DFT results

Crystal, Symmetry, Functional, Bulk elastic modulus [GPa]
Co₃Cu₅, "Pmm2, #25", SevenNet-0 (machine-learned potential), 147